According to r2SCAN, Ti5Co8Ir2In5 (#87) has an E_f of -0.4 eV atom⁻¹.
At the HSE06+D3 level, MgGeO2(OH)2 (#6) shows an E_f of -1.8 eV atom⁻¹.